First-principles data

Cd4PS2Cl (space group I-4) / r2SCAN+rVV10 / formation energy per atom -0.7 eV per atom
Zr₄Fe₆RuAl (space group P-3m1, no. 164) / r2SCAN / maximum local magnetic moment 2.55 μB / magnetization 0.00 T / unsigned degree of spin polarisation at E_F 0.00 % / energy advantage of parallel spin alignment over the best alternative arrangement -10 meV per magnetic atom
ZrNbNi3Si (space group R3m) / r2SCAN / elastic shear modulus 101 GPa / Young's modulus 259 GPa
CaGaF₅ (space group C2/c, no. 15) / r2SCAN+rVV10 / calculated min. direct gap 6.96 eV